The reaction Ru(PhEt)(Et-chd) → Ru(PhEt)* + Et-chd* (Ru(PhEt)(Et-chd) = (1-ethyl-1,4-cyclohexadiene)(ethylbenzene)ruthenium) at a full inhibitor layer of aniline (bound by aniline → C6H6N* + ½ H2; 4.5 per nm²) on bare TiN(100) surface (1.78 nm² surface unit cell) was studied in rev-vdW-DF2//r2SCAN+rVV10 (remark: not checked against measurements; a structure isn't fully relaxed; a surface atom is drawn up, over an unknown barrier; from a constrained structure, not a true saddle; its electronic state is in doubt), where its transition-state energy (relative to the separated reactants) equals 5.74 eV, its activation barrier (from the adsorbed state) equals 6.26 eV and its shift of the transition-state energy by the inhibitor (inhibited less uninhibited surface, each at its best site) equals 5.35 eV.
Within r²SCAN, an O atom (bonded to 3 In and 1 Ga; 2.70 Å from the defect) at interstitial H (charge -1; as a hydroxyl; nearest metals In at 2.4 Å, In at 2.4 Å, In at 2.5 Å, In at 2.9 Å and Ga at 3.0 Å) in amorphous indium gallium zinc oxide with an atomic ratio of In:Ga:Zn = 4:1:1 (remark: not checked against measurements; a learned potential made the glass; metals trap two of the electrons, and in HSE06 such forms are almost never as stable as charge +1; includes a lasting rearrangement of the glass; without the cell's charged background, about 0.2 eV higher per unit of positive charge; with the core hole its sign may differ) is found to have an initial-state O 1s binding-energy shift (relative to its element's mean in the defect-free film) of 0.12 eV and an initial-state O 1s binding-energy shift (relative to the same atom without the defect) of -0.04 eV.
Within B2GP-PLYP-D3(BJ)//ωB97X-D3(BJ), the reaction MoFCl5(g) → MoCl5(g) + F(g) (remark: not checked against measurements) is found to have a bond dissociation energy at 0 K of 2.99 eV.
Within r²SCAN, S substituting for Ni at the Σ9 (221)[1-10] symmetric tilt grain boundary in CsCl-type NiAl (1.35 solute atoms per nm²) (remark: not checked against measurements; a lower structure may exist) is found to have a segregation energy from the same sort of site in bulk NiAl (negative if bound) (most stable site) of -1.28 eV.